DFT results

Within mBEEF, AuSi$_4$Sb$_2$ [C2/m, no. 12] is found to have an electronic DOS in a window of about ±0.2 eV centered on the Fermi energy of 0.299 states/eV per atom.
Within DFT-PBEsol, SrIrNi [Imma] (-0.8% uniaxial strain along [100]) is found to have an electronic DOS in a window of about ±0.2 eV centered on the Fermi energy of 0.692 states/eV per atom, an energy difference ΔE with respect to the unstrained lattice of 0.442 meV atom⁻¹ and a uniaxial stress (+ tensile, − compressive) of -1.342 GPa.
SnSiN$_2$ [P$\bar{6}$m2, no. 187] was studied in r2SCAN+rVV10, where its electronic DOS in a window of about ±0.2 eV centered on the Fermi energy equals 0.479 states/eV per atom and its avg. Fermi velocity v$_F$ equals 4.225 10⁵ m/s.
Within DFT-r2SCAN, SrSiS$_3$ [Pm$\bar{3}$m, no. 221] is found to have an electronic DOS in a window of about ±0.2 eV centered on the Fermi energy of 0.376 states/eV per atom, a G$_{VRH}$ of 42.12 GPa, a VRH-averaged elastic modulus E of 106.4 GPa, an elastic constant C$_{11}$ of 120.0 GPa, an elastic constant C$_{12}$ of 52.49 GPa and an elastic constant C$_{44}$ of 48.87 GPa.
Ir2Ni2GeSi [P4mm] was studied in DFT-r2SCAN, where its electronic DOS in a window of about ±0.2 eV centered on the Fermi energy equals 0.845 states/eV per atom, its G$_{VRH}$ equals 63.82 GPa, its VRH-averaged elastic modulus E equals 176.1 GPa, its elastic constant C$_{11}$ equals 298.3 GPa, its elastic constant C$_{12}$ equals 209.8 GPa and its elastic constant C$_{13}$ equals 200.9 GPa.
Within MS1, Cu8Ge [I4/mmm] is found to have an electronic DOS in a window of about ±0.2 eV centered on the Fermi energy of 0.286 states/eV per atom.
Within SCAN+rVV10, NiIr$_5$ [Cmmm, no. 65] ((001)-plane biaxial strain: +1%) is found to have an electronic DOS in a window of about ±0.2 eV centered on the Fermi energy of 1.203 states/eV per atom.
Within DFT-PBEsol, Nb3MoAs6 [Cm] (at 12 GPa) is found to have an electronic DOS in a window of about ±0.2 eV centered on the Fermi energy of 0.303 states/eV per atom.
Within rSCAN, BaCdCu$_2$P$_2$ [P$\bar{3}$m1, no. 164] (with the lattice vectors of BaMgCu$_2$P$_2$) is found to have an electronic DOS in a window of about ±0.2 eV centered on the Fermi energy of 0.091 states/eV per atom.
Ni$_2$In$_3$ [P$\bar{3}$m1, no. 164] (under uniaxial strain of +1.2% in the [0001] direction) was studied in SG4, where its electronic DOS in a window of about ±0.2 eV centered on the Fermi energy equals 0.331 states/eV per atom and its uniaxial stress (+ tensile, − compressive) equals 2.163 GPa.
B$_3$AlN$_3$Sb [Pm, no. 6] was studied in optPBE-vdW, where its electronic DOS in a window of about ±0.2 eV centered on the Fermi energy equals 0.144 states/eV per atom.
NiTa$_2$Se$_6$ [C2/m, no. 12] was studied in HISS, where its electronic DOS in a window of about ±0.2 eV centered on the Fermi energy equals 0.118 states/eV per atom.
Y$_2$TiAg$_6$ [P6/mmm, no. 191] was studied in DFT (LDA), where its electronic DOS in a window of about ±0.2 eV centered on the Fermi energy equals 0.943 states/eV per atom.
Within DFT-HSE06, CuPt [Pmma, no. 51] is found to have an electronic DOS in a window of about ±0.2 eV centered on the Fermi energy of 0.333 states/eV per atom, a G$_{VRH}$ of 32.74 GPa, a VRH-averaged elastic modulus E of 92.95 GPa, a Poisson's ratio (Hill) of 0.419, a longitudinal wave speed c$_L$ in a polycrystal of 3.866 km s⁻¹ and a polycrystalline shear wave velocity of 1.440 km s⁻¹.
FePt2Ag [P4/mmm] was studied in DFT-r2SCAN, where its electronic DOS in a window of about ±0.2 eV centered on the Fermi energy equals 0.554 states/eV per atom, its avg. Fermi velocity v$_F$ equals 5.736 10⁵ m/s, its spin polarisation near the Fermi level equals -49.81 % and its highest spin magnetic moment among all atomic sites equals 3.454 μB.
Within r2SCAN-L, CrCo$_2$ [Cmcm, no. 63] ((001)-plane biaxial strain: +2%) is found to have an electronic DOS in a window of about ±0.2 eV centered on the Fermi energy of 1.170 states/eV per atom.
Within optPBE-vdW, Mg3Ni2PdGa3 [P-6] (+2% uniaxial strain along [11-20]) is found to have an electronic DOS in a window of about ±0.2 eV centered on the Fermi energy of 0.465 states/eV per atom and a uniaxial stress (+ tensile, − compressive) of 0.940 GPa.
Mg$_2$Pt$_4$B [Cmmm, no. 65] ((001) in-plane biaxial strain of -3%, no out-of-plane cell relaxation) was studied in DFT-PBEsol, where its electronic DOS in a window of about ±0.2 eV centered on the Fermi energy equals 0.289 states/eV per atom, its energy difference ΔE with respect to the unstrained lattice equals 40.60 meV atom⁻¹ and its ⟨σ$_∥$⟩ (tension positive) equals -15.99 GPa.
BaAu$_4$Sb$_2$ [R$\bar{3}$m, no. 166] (with the lattice vectors of SrAu$_4$Sb$_2$) was studied in BEEF-vdW, where its electronic DOS in a window of about ±0.2 eV centered on the Fermi energy equals 0.240 states/eV per atom.
Within rev-vdW-DF2, Ge2MnTe4 [R-3m] (+1% biaxial strain in the (0001) plane) is found to have an electronic DOS in a window of about ±0.2 eV centered on the Fermi energy of 0.528 states/eV per atom, a spin polarisation near the Fermi level of 19.07 %, a highest spin magnetic moment among all atomic sites of 3.286 μB and a ⟨σ$_∥$⟩ (tension positive) of 0.733 GPa.
Within DFT (LDA), Na$_2$LiNiH$_6$ [Fm$\bar{3}$m, no. 225] (at 3 GPa) is found to have an electronic DOS in a window of about ±0.2 eV centered on the Fermi energy of 0.253 states/eV per atom.
MnPt$_5$ [Cmmm, no. 65] was studied in DFT-r2SCAN, where its electronic DOS in a window of about ±0.2 eV centered on the Fermi energy equals 0.803 states/eV per atom, its spin polarisation near the Fermi level equals 19.77 % and its highest spin magnetic moment among all atomic sites equals 3.929 μB.
Within DFT-r2SCAN, V3Ni [Pm-3n] (-3% uniaxial strain along [111]) is found to have an electronic DOS in a window of about ±0.2 eV centered on the Fermi energy of 1.347 states/eV per atom, an energy difference ΔE with respect to the unstrained lattice of 8.029 meV atom⁻¹ and a uniaxial stress (+ tensile, − compressive) of -6.849 GPa.
NbNi$_7$ [Fm$\bar{3}$m, no. 225] was studied in DFT-HSE06 (remark: doubtful: the cells may be in different spin or electronic states, so their differences needn't come from the stated change), where its electronic DOS in a window of about ±0.2 eV centered on the Fermi energy equals 0.407 states/eV per atom, its spin polarisation near the Fermi level equals -25.05 % and its highest spin magnetic moment among all atomic sites equals 1.329 μB.
Within vdW-DF2, TiTe3 [P4/mmm] (+2% biaxial strain in the (110) plane, other dimensions held) is found to have an electronic DOS in a window of about ±0.2 eV centered on the Fermi energy of 0.771 states/eV per atom, an avg. Fermi velocity v$_F$ of 5.188 10⁵ m/s, a spin polarisation near the Fermi level of 61.89 % and a highest spin magnetic moment among all atomic sites of 1.964 μB.
Within r2SCAN+rVV10, Au6Si [R-3m] is found to have an electronic DOS in a window of about ±0.2 eV centered on the Fermi energy of 0.269 states/eV per atom.
CrCu$_5$ [Cmmm, no. 65] was studied in DFT (LDA), where its electronic DOS in a window of about ±0.2 eV centered on the Fermi energy equals 0.516 states/eV per atom, its spin polarisation near the Fermi level equals 6.19 % and its highest spin magnetic moment among all atomic sites equals 2.740 μB.
Within MVS, ZrW2CrC4 [R3m] is found to have an electronic DOS in a window of about ±0.2 eV centered on the Fermi energy of 0.372 states/eV per atom, a spin polarisation near the Fermi level of 1.99 % and a highest spin magnetic moment among all atomic sites of 2.482 μB.
Y$_2$Cr$_2$Si$_3$ [C2/m, no. 12] was studied in DFT (LDA), where its electronic DOS in a window of about ±0.2 eV centered on the Fermi energy equals 0.733 states/eV per atom.
FeCo$_2$Se$_4$ [C2/m, no. 12] was studied in optB88-vdW, where its electronic DOS in a window of about ±0.2 eV centered on the Fermi energy equals 0.717 states/eV per atom, its spin polarisation near the Fermi level equals -26.53 % and its highest spin magnetic moment among all atomic sites equals 2.561 μB.
MoPtGa [Cmmm] (on the lattice of MoPtAl) was studied in OFR2, where its electronic DOS in a window of about ±0.2 eV centered on the Fermi energy equals 0.519 states/eV per atom.
Within MS-PBEl, FeCoPtAu5 [Pmm2] is found to have an electronic DOS in a window of about ±0.2 eV centered on the Fermi energy of 0.485 states/eV per atom, a spin polarisation near the Fermi level of -47.03 % and a highest spin magnetic moment among all atomic sites of 3.153 μB.